{"compound": "clean ruthenium (0001) surface", "system": "tetrakis(dimethylamido)hafnium adsorbed on a full inhibitor layer of methoxytrimethylsilane (bound by SiMe3(OMe) → SiC4H11O* + ½ H2; 2.5 per nm²), cell footprint 1.57 nm²", "method": "r²SCAN+rVV10", "smallest separation between an Hf atom of the molecule and an H atom of an inhibitor [angstrom]": 2.99, "precursor Hf height above the top non-hydrogen atom of the undisturbed layer [angstrom]": 2.8, "total Bader charge of the adsorbed molecule [e]": 0.02}
{"compound": "gallium monoarsenide (GaAs)", "system": "gallium–arsenic divacancy (VGa–VAs), charge +1, spin 1/2, about Cs symmetry, nucleus: Ga with 4 As at 2.44 to 2.48 Å, 2.45 Å from the atom with the most spin, mean of 2 alike", "method": "r²SCAN on HSE06 geometries", "remark": "sensitive to the k-mesh", "integrated spin magnetization in the atom's Voronoi volume [electrons]": 0.019}
{"compound": "a-SiO2 slab with 4.1 surface OH per nm²", "system": "inhibitor layer of pyridine (bound by pyridine → pyridine*), cell footprint 1.45 nm²", "method": "HSE06-D3(BJ)//r²SCAN+rVV10", "remark": "r2SCAN+rVV10 missed its lab check on layers' densities and losses; one patch of a glass that a learned potential made; the slab has a lower form; this layer may not form", "mean reaction energy of the molecules added between 0 and 0.7 per nm² [eV]": -1.28, "mean reaction energy of the molecules added between 0.7 and 1.4 per nm² [eV]": -0.94}
{"compound": "amorphous Al2O3 surface with OH at an areal density of 7.2 nm⁻²", "system": "Al atom (bonded to 3 Cl, and to O of the surface) of intact adsorbed AlCl3, surface coverage 0.90 nm⁻²", "method": "HSE06 ΔSCF on r²SCAN+rVV10 geometries", "remark": "its lab check passed, but had no case like this; one small patch, and a learned potential made the glass; the surface is metastable, as it has a lower form; its calibration, in a metal, may not carry over; a bond of the surface opens", "Al 2p3/2 BE (vs. E_vac of the adsorbate-free surface, one-point calibration to experiment) [eV]": 79.99}
{"compound": "Pd_4 on Si(111):CH3, one CH3 per outermost Si atom", "system": "putative global minimum, unreacted with the surface", "method": "r²SCAN+rVV10", "remark": "this method missed its lab check; a much lower form may have been missed; rests on an intact structure that is metastable against reacting with the surface; this method wrongly makes the bulk metal magnetic", "ΔE per atom relative to bulk metal [eV]": 2.24}
{"compound": "2H-WS2:Cl (P63/mmc, 6.25% S-site substitution, [Cl] = 2.3×10²¹ cm⁻³)", "system": "bulk layered material, neutral dopants in a periodic supercell, r2SCAN+rVV10 lattice constants of the pristine host", "method": "r²SCAN on r²SCAN+rVV10 geometries", "remark": "not checked against measurements", "spin–orbit coupling (SOC) contribution to the Fermi level position above the conduction band bottom for rigid-band filling of the pure host to the same electron density [eV]": -0.013}
{"compound": "amorphous InGaZnO4 (cooled at 270 K/ps)", "system": "Ga atom (neighbours O at 1.80, 1.84 and 1.85 Å; nearest metal Zn at 2.88 Å; 1.98 Å from the defect) with the most spin in its sphere at an O vacancy (charge +1; the missing O was bonded to 2 Ga and 1 Zn; nearest metals Ga at 1.8 Å, Ga at 2.0 Å, Zn at 2.5 Å, Zn at 3.1 Å and In at 3.3 Å)", "method": "r2SCAN meta-GGA", "remark": "a learned potential made the glass; this form is never the stable one in HSE06", "s-like net spin within the atom's PAW radius [electrons]": 0.048, "p-electron spin moment of the atom within its PAW sphere [electrons]": 0.066, "d spin density integrated over the atom's PAW sphere [electrons]": 0.006}
{"compound": "amorphous In-Zn oxide (In:Zn = 1:3)", "system": "Zn atom (bonded to 4 O at 1.92 to 2.07 Å), defect-free, quenched sample 1", "method": "r2SCAN meta-GGA", "remark": "such values missed their lab check; a learned potential made the glass", "C_Q (e²qQ/h) of ⁶⁷Zn [MHz]": -20.0, "η (EFG)": 0.23}
{"compound": "a-HfO2 slab with 6.7 surface OH per nm²", "system": "reaction Hf(NMe2)4 → HfC8H24N4(H)* (in which the surface's O-H bond parts, with what it took from the surface in brackets; Hf(NMe2)4 = tetrakis(dimethylamido)hafnium) at a full inhibitor layer of butanethiol (bound by BuSH + OH* → C4H9S* + H2O; 3.3 per nm²), 1.19 nm² periodic slab, gas held at 10 Pa", "method": "transition-state theory on rev-vdW-DF2//r²SCAN+rVV10", "remark": "not checked against measurements; one patch of a glass that a learned potential made; the product can fall back, so it assumes a further step that takes 1 s; with estimated vibrations", "log10(r_net / s⁻¹) per site at 150 °C, competing reactions neglected": -6.0, "log10(r_net / s⁻¹) per site at 250 °C, competing reactions neglected": -8.8, "log10(r_net / s⁻¹) per site at 350 °C, competing reactions neglected": -10.8}
{"compound": "surface reaction SiH3N(C(CH3)(NCH3))(CH3)(ads) → SiH2N(C(CH3)(NCH3))(CH3)(ads) + H(ads) on CoSi(100) (Co/Si termination)", "method": "RPBE//rev-vdW-DF2", "remark": "not checked against measurements", "Δ_rE for separately adsorbed species [eV]": -0.19}
{"compound": "scission of CH3C* into CH2C* and H* on the (011) face of PtSi terminated by Si (axes b < a < c)", "method": "harmonic transition-state theory on rev-vdW-DF2", "remark": "this method missed its lab check on barriers; the surface itself rearranges", "lg(k_fwd/s⁻¹) at 200 °C": 4.4, "lg(k_fwd/s⁻¹) at 300 °C": 5.9, "lg(k_fwd/s⁻¹) at 400 °C": 6.9, "log10 of the reverse rate coefficient in s⁻¹ per surface site at 300 °C, for unit coverages of the reacting species": 4.6}
{"compound": "gaseous CClBrI⁻", "system": "singlet, anion of: bromochloroiodomethyl radical", "method": "ωB97X-D3(BJ)", "Hirshfeld atomic charge of C [e]": -0.24, "Hirshfeld atomic charge of Cl [e]": -0.21, "Hirshfeld atomic charge of Br [e]": -0.26, "Hirshfeld atomic charge of I [e]": -0.29}
{"compound": "cleavage of the Si–O bond in Si(CH3)2(OH)-OSiH3, a molecular model of low-k organosilicate glass, by the HF2⁻ ion in water", "system": "3 extra explicit H2O, [etchant] = 1 M, associative pathway", "method": "r²SCAN-D4/SMD//B3LYP-D4", "remark": "this method missed its lab check; the change with temperature is unreliable", "base-10 logarithm of the per-bond Eyring rate in s⁻¹ at 80 °C and an etchant concentration of 1 mol L⁻¹": 1.4}
{"compound": "clean copper (111) surface", "system": "reaction Mo(NtBu)2(NMe2)2 → Mo(NtBu)(NMe2)2* + NtBu* (Mo(NtBu)2(NMe2)2 = bis(tert-butylimido)bis(dimethylamido)molybdenum), cell footprint 1.48 nm²", "method": "optB88-vdW//r²SCAN+rVV10", "remark": "not checked against measurements", "reaction energy from the separated reactants to the adsorbed products [eV]": -1.56}
{"compound": "titanium(III) nitride (TiN)", "space_group": "Fm-3m, #225", "system": "compressive loading in the [110] direction, uniaxial stress state", "method": "RPBE", "remark": "not checked against measurements; in r2SCAN an instability sets in before the peak", "compressive σ_ideal (Cauchy stress, first peak) [GPa]": 129.1, "engineering compression strain ε_peak corresponding to the peak stress [%]": 25.2}
{"compound": "aqueous conversion of [Ge(C3H2O4)2(H2O)2] (octahedral, singlet, ligand bound by 4 carboxyl O) to [Ge(C3H3O4)2(OH)2(H2O)] (trigonal bipyramidal, singlet, ligand bound by 2 carboxyl O, protonated at carboxyl O ×2)", "system": "balanced by liquid water; ligand, in any protonation state: malonate", "method": "ωB97M-V/SMD//B3LYP-D4 with no outer waters", "remark": "not checked against measurements", "standard Gibbs energy change (ΔG°, 25 °C) [kJ mol⁻¹]": 18.5}
{"compound": "AlH(CH3)2F* + TiF3* → Ti(CH3)F3* + AlH(CH3)F* on Al3Ti(110) (Al termination)", "method": "optB88-vdW//rev-vdW-DF2", "remark": "the same calculation in rev-vdW-DF2 missed its lab check", "barrier height from the separately adsorbed reactants [eV]": 0.46}
{"compound": "SiClI2* -> SiClI* + I* on RhSi(011) with the MnP structure, Si-terminated, in the b < a < c setting", "method": "harmonic transition-state theory on RPBE//rev-vdW-DF2", "remark": "no saddle, as the path falls straight to the products; a reactant or product has no intact minimum", "log10 of the reverse rate coefficient in s⁻¹ per surface site at 300 °C, for unit coverages of the reacting species": 9.1}
{"compound": "dissociation of adsorbed Mo((CH3)3CN)(N(CH3)2) into Mo(N(CH3)2)* and (CH3)3CN* on Mo(110)", "method": "r²SCAN+rVV10//rev-vdW-DF2", "remark": "this method puts whole depositions too far uphill", "Δ_rE for separately adsorbed species [eV]": -0.03}
{"compound": "gas-phase dissociative electron attachment e⁻ + SiMe2F → SiMe2 + F⁻", "method": "CCSD(T)//ωB97X-D3(BJ)", "remark": "not checked against measurements", "reaction threshold energy from thermochemistry at 0 K [eV]": 2.14}
{"compound": "gas-phase dissociative attachment (e + BCl2(OH2) → H2O + BCl2⁻)", "method": "r²SCAN-D4//ωB97X-D3(BJ)", "remark": "not checked against measurements", "reaction threshold energy from thermochemistry at 0 K [eV]": -0.73}
{"compound": "amorphous In-Ga oxide (In:Ga = 1:1)", "system": "Ga atom (bonded to 4 O; 3.46 Å from the defect) at interstitial H (charge -1; as H on metal; nearest metals Ga at 1.8 Å, In at 2.0 Å, In at 2.7 Å, In at 3.1 Å and In at 3.4 Å)", "method": "r2SCAN meta-GGA", "remark": "not checked against measurements; a learned potential made the glass; usually not the lowest form at this charge; includes a lasting rearrangement of the glass; without the cell's charged background, about 0.2 eV higher per unit of positive charge; with the core hole its sign may differ", "Ga 1s binding energy shift without final-state effects, relative to the Ga average in the defect-free film [eV]": -0.16, "Ga 1s binding energy shift in the initial-state approximation, relative to the same atom without the defect [eV]": -0.17}
{"compound": "bare anatase TiO2(101)", "system": "etch step *TiCl3 + HCl(g) → *TiCl3-Cl + H (on 1 O) (HCl splitting its H-Cl bond; once the site has reacted with 3 HCl), simulation cell with a 1.16 nm² cross-section parallel to the surface", "method": "r²SCAN+rVV10", "remark": "not checked against measurements; other bonds change too", "energy of the lowest-lying product found for the same dissociation relative to the separated reactants (connectivity may differ from that written) [eV]": -0.95}
{"compound": "surface-bound BC on silicon-terminated NiSi2(111)", "method": "rev-vdW-DF2", "net Bader charge of the adsorbate [e]": -1.80, "ΔΦ_ads at an area of 1.15 nm² per adsorbate [eV]": 0.06, "highest unscaled harmonic adsorbate frequency ω_max [cm^-1]": 1322}